First-principles data

When tetragonal Mn-Co-Pd-Ni compound MnCoPdNi5 [P4/mmm, tetragonal] is calculated with GGA-PBEsol, the lattice constant a is 3.570 Å, the lattice constant c is 7.072 Å, the density is 9.467 g/cm³, the mean distance to the nearest neighbour is 2.455 Å and the mean distance from Co to its 12 nearest neighbours is 2.463 Å.
We ran optB88-vdW on neutral V_Si (next to 5 Ge, 4 Mo and 1 W) in tetragonal ordered W0.5Mo0.5GeSi [P4mm, tetragonal] (24-atom simulation cell) and found that its density of states within about 0.4 eV of the Fermi level is 0.369 states/eV per atom.
We ran LDA+U on N substituting for O (site 4 of 4) in Cu2InAlO4 [P-6m2] (12.5% N) and found that its net spin moment of the cell is 0.999 μB and its largest spin moment on one atom is 0.277 μB.
We ran GGA-PBE on MnP-type NiSi [Pnma] and found that its formation energy is -0.50 eV/atom. Measurements on it find a formation enthalpy of -83.9 kJ/mol (298 K).
We ran HSE on a neutral N vacancy (site 8 of 8) in SnGe3Si2N8 [Pm] (28-atom cell) and found that its calculated gap between filled and empty levels is 0.000 eV.
We ran GGA-PBE on MoSi2-type Hf2Cu [I4/mmm, tetragonal] and found that its density of states within about 0.4 eV of the Fermi level is 0.592 states/eV per atom.
We ran PBE+D4 on cubic cesium potassium gallium chloride (CsK2GaCl6) [Fm-3m, cubic] (remark: doubtful: it includes the strain energy of another functional's geometry) and found that its energy of mixing from Cs3GaCl6 and K3GaCl6 in the Fm-3m structure is 57.88 meV/atom.
When a (001) slab of monoclinic Al-Cu compound AlCu [C2/m, monoclinic] (21.6 Å thick) is calculated with DFT-LDA, the calculated band gap is 0.00 eV. Experimentally, bulk AlCu (body-centered orthorhombic) has a band gap of 0 eV (metallic, no gap).
When neutral C_i in trigonal hafnium zirconium nitride (HfZr2N3) [P-3m1, trigonal] (36-atom simulation cell) is calculated with GGA-PBE, the density of states within about 0.4 eV of the Fermi level is 0.313 states/eV per atom.
When an isolated sheet of monoclinic zirconium tungsten titanium selenide (Zr2WTiSe8) [C2/m, monoclinic] (2 monolayers) is calculated with rev-vdW-DF2 (remark: doubtful), the density of states within about 0.2 eV of the Fermi level is 0.471 states/eV per atom.
We ran r²SCAN on a (100) slab of tetragonal ordered CdS0.4Se0.4Te0.2 [I-4m2, tetragonal] (6.5 Å thick) and found that its mean distance to the nearest neighbour is 2.580 Å, its distance between the film's outermost nuclei is 5.038 Å and its shortest distance between two atoms is 2.492 Å.
We ran GGA-PBEsol on a (111) film of NiSi2 (about 9 Å thick, with Cu for the outermost Si) and found that its mean distance to the nearest neighbour is 2.246 Å, its height between the outermost atoms is 7.328 Å and its distance from a replaced site to the nearest atom of the rest of the film is 2.336 Å.
When a (101) slab of tetragonal lithium tungsten oxide (Li4WO4) [I4/m, tetragonal] (5.9 Å thick) is calculated with GGA-PBE, the electron affinity is 2.27 eV.
When neutral V_N in tetragonal calcium indium nitride (Ca4In2N) [I41/amd, tetragonal] (28-atom supercell, referenced to the pure elements) is calculated with DFT-LDA (remark: doubtful: it includes the strain energy of another functional's geometry), the formation energy is 3.99 eV.
We ran GGA-PBEsol on orthorhombic tungsten molybdenum silicide (WMo2Si6) [Immm, orthorhombic] and found that its lattice constant a is 3.196 Å, its lattice constant b is 7.821 Å, its lattice constant c is 9.593 Å, its density is 7.539 g/cm³, its mean distance to the nearest neighbour is 2.589 Å and its shortest distance between two atoms is 2.578 Å.
When a (111) slab of diamond-cubic Ge [Fd-3m, cubic] (H-terminated 6.7 Å slab) is calculated with DFT-LDA, the electron affinity is 3.29 eV.
When an isolated sheet of niobium sulfide (NbS2) is calculated with r²SCAN, the lattice constant a is 3.353 Å, the mean distance to the nearest neighbour is 2.480 Å, the height between the outermost atoms is 3.100 Å and the mean distance from Nb to its 6 nearest neighbours is 2.480 Å.
We ran r²SCAN on the (001) surface of CuZn2As2O8 [P-1] (18.8 Å film) and found that its surface energy is 0.38 J/m2.
We ran GGA-PBE on neutral V_Co (site 3 of 3) in orthorhombic Fe-Co-Ni compound Fe6Co5Ni [Pmmm, orthorhombic] (24-atom simulation cell) and found that its mean outward shift of the defect site's first shell of neighbours is -0.092 Å and its largest shift of a host atom is 0.097 Å.
We ran vdW-DF on Li4MgZnSiGeO8 [Pm] and found that its calculated band gap is 3.55 eV.
We ran GGA-PBEsol on a (11-20) slab of rhombohedral bismuth arsenide (BiAs) [R3m, rhombohedral] (12.6 Å thick) (remark: doubtful: this method may have relaxed the cell to another structure than the given one) and found that its surface energy is 0.50 J/m2.
When cubic Au-Zn compound Au3Zn [Pm-3m, cubic] is calculated with PBEsol+SOC, the calculated band gap is 0.00 eV.
When a (11-20) slab of trigonal lithium zinc silicide (Li2ZnSi3) [P3m1, trigonal] (6.1 Å thick) is calculated with GGA-PBEsol (remark: doubtful: it includes the strain energy of another functional's geometry), the surface energy is 1.00 J/m2.
When K2MgZnF6 [Fm-3m] is calculated with GGA-PBEsol, the calculated widest gap near the Fermi level is 5.572 eV and the calculated gap between filled and empty levels is 5.572 eV.
When hexagonal ordered Zr0.25Ti0.75B2 [P6/mmm, hexagonal] is calculated with PET-OMat-S (machine-learned potential), the volume is 9.0 Å³/atom.
We ran GGA-PBEsol on tetragonal lithium silver fluoride (Li2AgF6) [P42/mnm, tetragonal] and found that its calculated band gap is 0.00 eV.
We ran r²SCAN on neutral V_Nb (site 2 of 2) in hexagonal ordered Ta0.25Nb0.75N [P-6m2, hexagonal] (32-atom supercell, referenced to the pure elements) and found that its formation energy is 2.49 eV.
We ran r²SCAN on a (100) slab of orthorhombic HfTiCSi [Pmn21, orthorhombic] (6.1 Å thick) and found that its density of states within about 0.2 eV of the Fermi level is 0.790 states/eV per atom.
When an isolated sheet of molybdenum selenide (MoSe2) is calculated with HSE06@PBE, the ionization potential is 5.42 eV.
When TiWTaC3 [Pm] is calculated with GGA-PBEsol, the density of states within about 0.4 eV of the Fermi level is 0.366 states/eV per atom.
We ran GGA-PBE on a (010)-oriented film of ordered Ba0.5Sr0.5 (around 13 Å thick, {110} surface in the parent cubic setting, substitutional K on the outermost Ba sites) and found that its work function is 2.34 eV.
We ran DFT-LDA on a (0001) slab of hcp Li [P63/mmc, hexagonal] (5.1 Å thick) and found that its work function is 3.45 eV. As measured, Li (phase not stated) has a work function of 2.9 eV (polycrystal, flagged as not well substantiated, field emission).